Formula, Functional, Remark, E_a for hopping along the fast-diffusion direction [eV]
isolated Ru adatom on one Rh layer pseudomorphic with Cu(111), r2SCAN+rVV10, not checked against measurements; functionals disagree on its spin; the slab's magnetism may be an artefact; the added element's arrangement is assumed, 0.064
a single Ru adatom on one layer of pseudomorphic Rh on Ru(0001), PBEsol, not checked against measurements; the added element's arrangement is assumed, 0.265